antipolar o-Hf0.5Zr0.5O2 (Pbca) with 3.12% Sr cation substitution compensated by 1.56% vacancies on the O sublattice, clamped to the polar phase's (111) plane at -2% biaxial strain, in its own lowest orientation, one quasi-random Zr16Hf15SrO63 cell; r2SCAN+rVV10 (remark: not checked against measurements); shortest edge of the pseudocubic cell: 4.991 Å; middle edge of the pseudocubic cell: 5.061 Å; longest edge of the pseudocubic cell: 5.215 Å
Cl/Ge(100), coverage 7.8 Cl nm⁻², adsorbed on the clean p(2×2) buckled-dimer reconstruction, removal of one surface atom as GeCl3(g), 1.28 nm² cell; RPBE//r2SCAN+rVV10 (remark: not checked against measurements; a rebuilt layer, which a real surface needn't reach; an upper bound); removal energy (at the easiest site found, with any ligands taken from the surface): 0.97 eV
Mo(110)/w-Al0.67Sc0.33N(0001)/Mo(110) capacitor in short circuit, 8 cation planes thick, ordered alloy with zigzag chains of the rarer cation, bcc Mo strained to fit the film, abrupt single-domain model, with Al in place of the metal of the electrode's first plane at its top interface; TASK on r2SCAN+rVV10 geometries (remark: not checked against measurements; an electrode reconstructed); difference between the polarities in the two interfaces' mean electron barrier (polarized up minus down): 0.14 eV
amorphous Ga-Zn oxide (Ga:Zn = 1:2), Zn atom (bonded to 3 O; to 4 O without the defect; 2.07 Å from the defect) at an O vacancy (charge 0; the missing O was bonded to 1 Ga and 2 Zn; nearest metals Ga at 1.5 Å, Zn at 1.5 Å, Zn at 2.1 Å, Ga at 3.2 Å and Zn at 3.4 Å); LAK on r2SCAN geometries (remark: such values missed their lab check; a learned potential made the glass); quadrupole coupling C_Q of ⁶⁷Zn: 26.3 MHz